DFT results

La2CoSnO6 (space group C2/m); r2SCAN+U; hole effective mass at 9° from the a axis: 2.2 m_e; hole mass along the b-axis: 2.5 m_e; hole effective mass at 9° from the normal to the ab plane: 3.0 m_e
K2(H2O2)(C2O4) (space group C2/c, no. 15); r²SCAN; hole effective mass along the a axis: 11 m_e; hole mass along the b-axis: 17 m_e
Sr3VO6 (space group Cmc2_1, no. 36); r²SCAN; m_h* along c: 11 m_e; hole effective mass along the a axis: 17 m_e
Mg7Al22O40 (space group Cm, no. 8); r²SCAN; hole effective mass along the a axis: 2.1 m_e; hole mass along the b-axis: 6.2 m_e
Hg3ZrSe2Cl6 (space group P-3m1, no. 164); r2SCAN+rVV10; effective mass of holes in the a–b plane: 1.9 m_e; m_h* along c: 1.6 m_e
chromium(III) fluoride (CrF3) (space group C2/m, no. 12); r2SCAN+U+rVV10; hole effective mass at 15° from the a axis: 11 m_e; hole mass along the b-axis: 11 m_e; hole effective mass at 15° from the normal to the ab plane: 22 m_e
Ba4Ga2Te2S5 (space group P4/mbm); r2SCAN+rVV10; effective mass of holes in the a–b plane: 0.62 m_e; m_h* along c: 1.9 m_e
RbHg2GaF8 (space group P-1, no. 2); r²SCAN; hole effective mass at 2° from the b axis: 1.2 m_e; hole effective mass at 19° from the normal to the ab plane: 23 m_e